Computed values

With DFT (PBEsol), we obtain for Cd2Zn3S3Se2 in R3m a bulk modulus of 64 GPa.

Calculations on PbSnSSe in R3m with DFT (PBEsol) yield a bulk modulus of 57 GPa.

Calculations on Pd4CuSi3 in P4/mmm with PET-MAD-S 1.6 (machine-learned potential) yield a bulk modulus of 158 GPa.

Calculations on BiGaS3 in P21/m with DFT (PBEsol) yield a bulk modulus of 23 GPa.

With DFT (PBEsol), we obtain for InTl2LuCl6 in R3 a bulk modulus of 17 GPa.

With DFT (PBEsol), we obtain for AuYO2 in R-3m a bulk modulus of 126 GPa.

Calculations on ZrScMg in P3m1 with DFT (PBEsol) yield a bulk modulus of 60 GPa.

Calculations on Zr2Fe2Al in Immm with HSE06 hybrid DFT yield a bulk modulus of 158 GPa.

With r2SCAN meta-GGA, we obtain for Ge4SSe2Te in Cmmm a bulk modulus of 61 GPa.

Calculations on ordered Mg0.75Hg0.25Te in P-43m with DFT (PBEsol) yield a bulk modulus of 38 GPa.

With DFT (PBEsol), we obtain for PtAuCuZn in Pmmm a bulk modulus of 189 GPa.

With PET-OMat-S (machine-learned potential), we obtain for Ca2Pd2Ru2SiGe3 in C2 a bulk modulus of 100 GPa.

Calculations on Au2Pt4Cd3Mg3 in I4/mmm with DFT (PBEsol) yield a bulk modulus of 134 GPa.

With PET-OMat-S (machine-learned potential), we obtain for WV2TaC4 in R3m a bulk modulus of 291 GPa.

Calculations on Sc2SbO2 in I4/mmm with MACE-MPA-0 (machine-learned potential) yield a bulk modulus of 84 GPa.

Calculations on Ag3CuNb8 in I4mm with DFT (PBEsol) yield a bulk modulus of 172 GPa.

Calculations on Tl2Li2STe2Se in C2 with HSEsol yield a bulk modulus of 31 GPa.

With HSE06 hybrid DFT, we obtain for YAlB in Cmcm a bulk modulus of 84 GPa.

With HISS, we obtain for RhNiY in P-6m2 a bulk modulus of 125 GPa.

With PET-MAD-S 1.6 (machine-learned potential), we obtain for Ga2AlN2As in P3m1 a bulk modulus of 127 GPa.

Calculations on NbMoAl10 in P312 with DFT (PBEsol) yield a bulk modulus of 120 GPa.

With DFT (PBEsol), we obtain for lead metatantalate in C2/m a bulk modulus of 99 GPa.

With PET-OMat-S (machine-learned potential), we obtain for BaCa3Pd in I4mm a bulk modulus of 18 GPa.

Calculations on TiCdLiNaO4 in I-4 with DFT (PBEsol) yield a bulk modulus of 67 GPa.